When the aqueous cleavage of the Si-O bond of SiH-O at a corner of the cage Si4O6, whose other corners bear H (a cluster model of hydrogen silsesquioxane) by HF2⁻ (3 additional explicit water molecules, 1 M etchant, associative mechanism) is calculated with ωB97M-V/SMD//B3LYP-D4 (remark: this method missed its lab check; no saddle was found, so a constrained structure stands in for it), the electronic energy of the first saddle point (Si–F bond formation) measured from the separated reactants is -25.0 kJ/mol.

We ran ωB97M-V/SMD//B3LYP-D4 on aqueous Ga-As scission with H$_{3}$PO$_{4}$ as the etching species (Ga(OH)$_{2}$(H$_{2}$O)-AsH$_{2}$ cluster for GaAs) (1 further explicit water, etchant at 1 mol/L, a path on which the metal first binds the new group) (remark: this method missed its lab check; includes the metal's uptake of water; the metal may hold too few waters) and found that its electronic energy of the first saddle point (Ga–O bond formation) measured from the separated reactants is -60.6 kJ/mol, its ΔE$_{el}$(INT1, bond intact, new non-aqua ligand on the metal) vs. separated reactants is -114.1 kJ/mol, its TS2 electronic energy (2 × H transfer, vs. free reactants) is -26.1 kJ/mol, its IM2 electronic energy vs. isolated reactants (non-water ligand added to metal, target bond unbroken) is -68.2 kJ/mol, its electronic energy of the third transition state (Ga–As bond breaking) with respect to the separated reactants is -78.7 kJ/mol and its E$_{el}$(product complex) − E$_{el}$(separated reactants) is -85.5 kJ/mol.